Calculated properties

Task: estimate the RPBE//r2SCAN+rVV10 result for the reaction SiCl2(g) + Cl* → SiCl3* (insertion in a surface bond) at a surface Si atom on (110) face of silicon capped with chlorine atoms (A = 1.25 nm² per surface cell) (remark: not checked against measurements; includes the strain of a crowded layer).
Answer: E_ads before reaction (negative = bound) 0.16 eV and reaction energy with the separated reactants as the zero of energy, to the product 0.19 eV

Task: estimate the r2SCAN+rVV10 result for the reaction B-O-H* + HfCl4 → B-O-HfCl3* + HCl (next cycle's ligand exchange; following O-H* + BCl3 → O-BCl2* + HCl and then O-BCl2* + H2O → O-BCl(OH)* + HCl and then O-BCl(OH)* + H2O → O-B(OH)2* + HCl; the grafted B is bonded to one O of the surface) on α-cristobalite SiO2(101) with 4.9 single Si-OH groups per nm² (A = 1.63 nm² per surface cell) (remark: not checked against measurements).
Answer: E_ads before reaction (negative = bound) -1.11 eV, reaction energy after desorption of the gaseous product, relative to the separated reactants -0.09 eV, reaction energy at the most stable site found, from separated reactants to separated products -0.35 eV, energy of the adsorbed products relative to the separated reactants, before desorption -0.68 eV and desorption energy of the gas-phase product 0.59 eV